When the initial uptake of tricarbonyl(cycloheptatriene)molybdenum after the inhibitor bis(dimethylamino)dimethylsilane (100 Pa; a layer with a one-molecule gap in each cell wherever it stays) on bare Mo(110) versus amorphous Si3N4 with 4.3 NH2 and 4.3 NH per nm² (precursor at 10 Pa) is calculated with transition-state theory on r2SCAN+rVV10 (no better than guessing on published processes) (remark: this method missed its lab check on sticking probabilities; first steps on ideal surfaces, not a film's selectivity; one patch of a glass that a learned potential made; the slab has a lower form; this approach missed its lab check on selectivity; uptake on Mo(110) may be too high), the log10(R_Mo(110)/R_Si3N4) for uptake at 150 °C is 13.5, the log10(R_Mo(110)/R_Si3N4) for uptake at 250 °C is 12.0 and the log10(R_Mo(110)/R_Si3N4) for uptake at 350 °C is 11.0.